Computed values

CsPrW2O8 (space group C2/c, #15)
functional: HSE06
remark: 4f levels left out
calculated band gap: 5.24 eV